Computed values

Zn$_{10}$PdNi (Imm2) | DFT (PBEsol) | volume 13.3 Å³ per atom
Sn$_{4}$CdPbS$_{6}$ (P2/m) | MACE-MPA-0 (machine-learned potential) | bulk modulus 54 GPa
Ca2ZrPbO6 (P21/c) | r2SCAN meta-GGA | median energy of the optical transitions 7.789 eV
Mn$_{2}$VSi (P4/mmm), (001)-plane biaxial strain: +1.5% | DFT-LDA | density of states within about 0.2 eV of the Fermi level 0.923 states/eV per atom | mean Fermi velocity 2.364 10⁵ m/s | spin polarisation near the Fermi level -26.87 % | largest spin moment on one atom 0.361 μB
Co2Al5 (R-3m), spins alternating (11-20) planes | mTASK | net magnetic moment 0.00 μB per atom
SiHBr3 (P63), at 4 GPa | PET-OMAD-S+D3(BJ) (machine-learned potential) (remark: without LO-TO splitting) | highest zone-center phonon frequency 2281 cm⁻¹
BaMoPO6 (#163) | HSE06 hybrid DFT | calculated band gap 2.34 eV
GaInN$_{2}$ (Cmmm) | mBEEF | density of states within about 0.2 eV of the Fermi level 0.508 states/eV per atom
RhIn2 (I4/mcm) | MACE-MPA-0 (machine-learned potential) | formation energy -0.36 eV per atom
TaAlMg$_{2}$O$_{6}$ (R3) | DFT (PBEsol) (remark: doubtful) | mean electron effective mass 2.39 electron masses
Ru4Rh2NiAl7 (C2/m), at 6 GPa | MACE-MPA-0 (machine-learned potential) | volume 13.0 Å³ per atom
SnC2N2Se2 (P-1) | rev-vdW-DF2 | calculated band gap 2.10 eV
RuPrBa$_{2}$O$_{6}$ (P4/mmm), +4.5% axial strain in the [100] direction | DFT (PBEsol) (remark: doubtful: the run may have ended in a false, metastable or unconverged electronic or spin state) | net magnetic moment 0.13 μB per atom
In$_{5}$Cu$_{3}$Co$_{2}$ (P3m1), under 12 GPa pressure | r2SCAN meta-GGA | density of states within about 0.2 eV of the Fermi level 0.458 states/eV per atom | spin polarisation near the Fermi level -23.10 % | largest spin moment on one atom 1.367 μB
AgRuF$_{6}$ (R$\bar{3}$), -1.2% axial strain in the [0001] direction | PET-OMat-S (machine-learned potential) | volume 16.5 Å³ per atom
Sn$_{6}$AgCu$_{2}$ (C2/m) | DFT (PBEsol) | formation energy 0.01 eV per atom